Within r2SCAN+rVV10, BaCeAuTeSe2 (Cmcm) is found to have a magnetisation of 0.064 T. Within r2SCAN+U, TiVO4 (Pm) is found to have a formation energy of -2.85 eV/atom. Within r2SCAN + spin-orbit coupling, PdSi64 (P-43m) is found to have a r2SCAN gap with the coupling of 0.71 eV. Ni14PtCu (Amm2) was studied in r²SCAN, where its states at Fermi level with spin-orbit coupling equals 1.10 per eV per atom and its cohesive energy with spin-orbit coupling equals 4.55 eV/atom. Sr3Ni2Zn2P4 (P-3m1) was studied in r²SCAN, where its magnetic moment equals 0.03 μB/atom. Cs5I4F (I4) was studied in r2SCAN+rVV10, where its nearest neighbours (Cs–F) equals 2.83 Å and its nearest neighbours (Cs–I) equals 3.69 Å. LaHfNi2Al4 (Amm2) was studied in r²SCAN, where its formation energy equals -0.52 eV/atom. Ba2SrCa9 (P4/mmm) was studied in r²SCAN, where its quadrupole coupling size (Sr) equals 2.31 MHz and its highest NQR line (Sr) equals 0.386 MHz.